Computed values

Li₂LaYS₄ in I4̄m2, tetragonal by HSE06 => theoretical smallest direct gap 3.140 eV, median energy of the optical transitions 6.894 eV
Ca₂Mg₂SiGe in Cm, monoclinic by vdW-DF3-opt2 (remark: doubtful: it includes the strain energy of another functional's geometry) => energy relative to the Pmc21 order 0.039 meV/atom
PdAg₂CuIn₂ in P3m1, trigonal by PBEsol => density of states within about 0.2 eV of the Fermi level 0.260 states/eV per atom
HgZn3Se4 in P-4m2 by SCAN+rVV10 => theoretical smallest direct gap 0.869 eV
ordered Ca₂Zn₀.₅Cd₀.₅ in P4/nmm, tetragonal by PET-MAD-S 1.6 (machine-learned potential) => bulk modulus 25 GPa
RbMgAgTe2 in I-4m2 by PET-MAD-S 1.6 (machine-learned potential) (remark: without LO-TO splitting) => top optical phonon 246 cm⁻¹
Hf₃VFe₈ in R3m, rhombohedral by PBEsol (remark: doubtful) => energy of formation -0.28 eV per atom
Ti₄Al₂Sn₅Ge in Cm, monoclinic by LAK (remark: doubtful: it includes the strain energy of another functional's geometry) => energy of formation -0.09 eV per atom